DFT results

According to LDA, a nanosheet of CoNiBr4 [C2/m, no. 12] (layer count 2) has a cleavage energy Ecl of 0.23 J/m2.
According to PBE, the In3P2Sb (100) surface [I-4m2, no. 119] (t_film = 6.6 Å) has an E_vac − E_CBM of 4.44 eV.
According to optB88-vdW, PtNiGeSi [P21/m, no. 11] has an electronic density of states near the Fermi level (within about 0.2 eV) of 0.363 states/eV per atom.
According to PET-OMat-S (machine-learned potential), a neutral Zn monovacancy in ZnCd2SSe2 [Cm, no. 8] (30 atoms per supercell, pure elements as reference) has an E_f of 3.43 eV.
At the rev-vdW-DF2 level, a sheet of Ge2SeTe [P21/m] (2 layers) shows an ionization potential (IP) of 4.57 eV.
According to r2SCAN, the tungsten digermanide (001) surface [I4/mmm, no. 139] (t_film = 8.2 Å) (remark: doubtful: it includes the strain energy of another functional's geometry) has an E_surf of 1.62 J/m2.
According to HSE03, a neutral As monovacancy in CuAu-ordered InAlAs2 (supercell size: 32 atoms) (remark: doubtful: the step to a band edge, which was taken from another method's bands, may not hold here) has a theoretical E_LUMO − E_HOMO of 0.000 eV.
According to PBE, substitutional Pd on the Cu site in BaCu2As2 [I4/mmm, no. 139] (site fraction 1/10) has an electronic density of states near the Fermi level (within about 0.4 eV) of 0.422 states/eV per atom.
At the mBJ level, Al4PAs2Sb [Pmm2, no. 25] shows a theoretical widest DOS gap near the Fermi level EF of 1.353 eV and a theoretical E_LUMO − E_HOMO of 1.353 eV.
At the LDA level, a neutral S vacancy (5-fold site) in covellite CuS [P63/mmc] (36-atom cell, S-rich) (remark: doubtful: it includes the strain energy of another functional's geometry) shows an E_f of 3.56 eV.
According to PBE, the wurtzite gallium arsenide (11-20) surface (t_film = 8.1 Å) has an ionization potential (IP) of 5.20 eV. In experiments on GaAs (F-43m), the ionisation energy is 5.5 eV (photoemission threshold).
According to LDA, a (110) film of CeTe (about 8 Å thick, with Y for the outermost Ce) has an electron work function of 3.34 eV.
According to PBEsol, zircon-type lanthanum phosphate has a max. Γ phonon freq. (computed cell) of 998.4 1/cm.
At the PBEsol level, a neutral Sc-on-Y antisite in YSc2GaN4 [R3m] (32-atom cell, from the pure elements) (remark: doubtful: it includes the strain energy of another functional's geometry) shows an E_f of -0.54 eV.
According to rSCAN, Nb2MoSi6 [C222, no. 21] has an electronic density of states near the Fermi level (within about 0.4 eV) of 0.295 states/eV per atom.
According to HSE06@PBE, SiGeCO6 [P2, no. 3] has a theoretical bandgap energy of 6.40 eV.